CO on Si(111) terminated by one F atom per surface Si atom, coverage 0.87 per nm², intact by r²SCAN+rVV10 (remark: an idealized termination) => minimum non-bonding separation of adsorbate C from surface F 3.13 Å, largest change in d(C–O) from the free to the adsorbed molecule 0.000 Å